Calculated properties

| Formula | Symmetry | System | Functional | Result | measured |
|---|---|---|---|---|---|
| GeSeS | Pmmn | - | r²SCAN+D4 | average volume per atom 24.1 A^3/atom | - |
| Zn2TeS | Cm | - | G0W0 with spin-orbit coupling | calculated electronic band gap 2.29 eV | ZnS0.5Te0.5 (alloy): band gap = 2.36 eV |
| ScZrN2 | R-3m | - | r²SCAN+rVV10 | ΔE_f -2.17 eV per atom | - |
| MgIn2SiP4 | I-42m | carriers: electrons | PBEsol, with HSE06's band energies | electron mobility μ_e along the most favorable axis, from full electron–phonon matrix elements 750 cm2/V·s; ab-plane electron mobility μ_e for tetragonal, trigonal or hexagonal symmetry 750 cm2/V·s; electron mobility along the c axis of a tetragonal, trigonal or hexagonal crystal 490 cm2/V·s; electron mobility weighted by the density-of-states effective mass to the power 3/2 180 cm2/V·s; electron momentum scattering time 100 fs; n-type Seebeck coefficient magnitude predicted by that model for 10¹⁸ carriers/cm³ 320 uV/K | - |